Within DFT (LDA), substitutional N on the O site (N_{O}) (1-fold site) in BaYP₂O₈ (No. 164) (1-in-24 replacement) is found to have an electronic density of states near the Fermi level (within about 0.4 eV) of 0.588 states/eV per atom.